Simulation summary

| Compound | System | Functional | Remark | Change in enthalpy on reaction, ΔH, at 298 K [eV] |
|---|---|---|---|---|
| the reaction PtF6(g) + 1/2 B2H6(g) → Pt(s) + BF3(g) + 3 HF(g) | - | ωB97M-V with measured sublimation enthalpies | this method missed its lab check | -14.66 |
| reaction 5 Ti(CH3)2Cp2(g) + 9 SiH2I2(g) → Ti5Si3(s) + 10 CpH(g) + 6 SiHI3(g) + 5 C2H4(g) + 6 H2(g) | - | CCSD(T) with measured sublimation enthalpies and rev-vdW-DF2's formation energy of the solid | - | 7.49 |
| reaction Cu(hfac)(vtms)(g) + 1/2 chd(g) → Cu(s) + Hhfac(g) + vtms(g) + 1/2 C6H6(g) | Hhfac: hexafluoroacetylacetone (enol), chd: 1,3-cyclohexadiene, hfac: hexafluoroacetylacetonate, vtms: vinyltrimethylsilane, SiC5H12 | CCSD(T) with measured sublimation enthalpies | - | 0.31 |
| the reaction Cu(P(CH3)3)(acac)(g) + 7 AlH(CH3)2(g) → CuAl2(s) + Al(acac)(CH3)2(g) + 4 Al(CH3)3(g) + P(CH3)3(g) + 7/2 H2(g) | acac: acetylacetonate | ωB97M(2) with measured sublimation enthalpies and rev-vdW-DF2's formation energy of the solid | the same calculation in ωB97M-V missed its lab check | -5.40 |
| the reaction 2 Ni(CO)4(g) + 3/2 [Al(CH3)3]2(g) → Ni2Al3(s) + 9/2 C2H6(g) + 8 CO(g) | - | CCSD(T) with measured sublimation enthalpies and rev-vdW-DF2's formation energy of the solid | - | -0.30 |
| the reaction Ta(N(CH3)2)5(g) + 2 SiH3N(CH3)2(g) → TaSi2(s) + 7 CH3NCH2(g) + 13/2 H2(g) | - | ωB97M-V with measured sublimation enthalpies and rev-vdW-DF2's formation energy of the solid | this method missed its lab check | 7.23 |
| the reaction Ru(C2H5)Cp(CO)2(g) + 5/2 HCHO(g) → Ru(s) + 7/2 C2H2(g) + 9/2 CO(g) + 4 H2(g) | - | ωB97M(2) with measured sublimation enthalpies | the same calculation in ωB97M-V missed its lab check | 8.88 |
| reaction Ni(iPr-dad)2(g) + 12 NH3(g) → Ni(s) + 16 HCN(g) + 26 H2(g) | iPr-dad: 1,4-diisopropyl-1,4-diazabutadiene | ωB97M(2) with measured sublimation enthalpies | the same calculation in ωB97M-V missed its lab check | 28.48 |
| reaction MoI<sub>4</sub>(g) + 6 Si<sub>2</sub>Cl<sub>6</sub>(g) → MoSi<sub>2</sub>(s) + 6 SiCl<sub>4</sub>(g) + 4 SiCl<sub>3</sub>I(g) | - | ωB97M-V with measured sublimation enthalpies and rev-vdW-DF2's formation energy of the solid | this method missed its lab check | -5.21 |
| reaction CoCp(CO)2(g) + 6 H2O2(g) → Co(s) + 7 CO2(g) + 17/2 H2(g) | - | ωB97M(2) with measured sublimation enthalpies | the same calculation in ωB97M-V missed its lab check | -16.39 |
| reaction Co(iPr-amd)2(g) + 2/3 Si3H8(g) → CoSi2(s) + 4 CH3CCH(g) + 2 CH3CN(g) + 26/3 H2(g) + N2(g) | iPr-amd: N,N'-diisopropylacetamidinate | ωB97M-V with measured sublimation enthalpies and rev-vdW-DF2's formation energy of the solid | this method missed its lab check | 9.15 |
| reaction of gaseous ScI<sub>3</sub> with 5/2 SiH<sub>3</sub>Cl(g) to give solid ScSi, 3/2 SiI<sub>2</sub>(g), 5/2 H<sub>2</sub>(g) and 5/2 HCl(g) | - | ωB97M(2) with measured sublimation enthalpies and rev-vdW-DF2's formation energy of the solid | the same calculation in ωB97M-V missed its lab check | 4.09 |